AM05 gives Bi4Ta2O11 (bismuth tantalum oxide) [P-1, #2] a computed minimum direct band gap of 2.790 eV. r²SCAN gives PtCuF6 (platinum copper fluoride) [R-3, #148] (at 4 GPa) a spin polarization ratio near the Fermi energy of -100 % and a maximum local spin moment of 0.771 Bohr magnetons.